Calculated properties

hydrophilite (CaCl2) by r2SCAN+rVV10 => electrons per atom (filled shells, Cl 3p) 5.8, band centre from the valence band top (filled shells, Cl 3p) -1.07 eV
Mo5O12F3 in P1 by r2SCAN+U => electrons per atom (filled shells, Mo 4d) 3.4, band centre from the valence band top (filled shells, Mo 4d) -5.62 eV, electrons per atom (filled shells, O 2p) 4.7, band centre from the valence band top (filled shells, O 2p) -4.37 eV, electrons per atom (filled shells, F 2p) 5.6, band centre from the valence band top (filled shells, F 2p) -5.25 eV
Dy(H2PO2)3 in C2/m, no. 12 by r2SCAN+rVV10 => electrons per atom (filled shells, O 2p) 5.0, band centre from the valence band top (filled shells, O 2p) -2.36 eV
Y5Co2Te in I4/mcm by r²SCAN => electrons per atom (filled shells, Te 5p) 4.5, band centre from the Fermi level (filled shells, Te 5p) -4.42 eV